* α-cristobalite SiO2(101) with 4.9 single silanols per nm², band of the antisymmetric deformation of CH3 bonded to Si (6 modes per cell) at the reacting site before the step O-SiMe3* + WF6 → O-WF5* + SiMe3F (earlier: SiMe3(NMe2) binds at O-H and loses NMe2 as HNMe2), 1.6 nm² cell: r²SCAN+rVV10 (remark: such values missed their lab check in r2SCAN+rVV10) intensity-weighted harmonic frequency ΣI_iω_i/ΣI_i 1456 cm^-1, harmonic wavenumber with deuterium substituted for hydrogen 1049 cm^-1
* clean Ru(0001), band of the bend of CH bonded to two C and Ru (mixed with the C-C stretch of CH bonded to two C and Ru; the highest in wavenumber of 6 such; 2 modes per cell) at the reacting site before the step C5H5* + H* → CpH (earlier: CpH dissociates at a bond to H), cell area 1.0 nm²: rev-vdW-DF2 (remark: such values missed their lab check in r2SCAN+rVV10) intensity-weighted harmonic frequency ΣI_iω_i/ΣI_i 1336 cm^-1
* zinc-blende GaAs [F-43m], Be on Ga's site next to Sn on Ga's site, charge 0, Cs symmetry, local vibrational mode: the highest of 3: HSE06 at r²SCAN's lattice harmonic vibrational frequency (64-site supercell, single k-point) 494 cm^-1
* (0001) surface of β-Si3N4 bearing 6.0 NH2 and 6.0 NH per square nanometer, band of the scissor of NH2 bonded to Si (4 modes per cell) at the reacting site before the step N-H* + HfCl4 → N-HfCl3* + HCl, cell area 1.5 nm²: rev-vdW-DF2 (remark: such values missed their lab check in r2SCAN+rVV10) intensity-weighted harmonic frequency ΣI_iω_i/ΣI_i 1481 cm^-1
* OH-covered monoclinic HfO2(-111) (2.3 terminal OH nm⁻², 2.3 bridging OH nm⁻²), band of the bend of OH bonded to Hf and In (the lower in wavenumber of 2 such; one mode per cell) at the reacting site after the step O-H* + InMe3 → O-InMe2* + CH4, cell area 1.3 nm²: rev-vdW-DF2 (remark: such values missed their lab check in r2SCAN+rVV10; the product may have lower forms) harmonic frequency 564 cm^-1